r2SCAN+rVV10 gives ZnMg₂As₂ [P3m1] a mean electron mass of 0.23 electron masses.

r2SCAN, without spin-orbit coupling, over all directions gives Sr4(CN2)N2 [Pnma] a mean electron mass of 0.48 electron masses.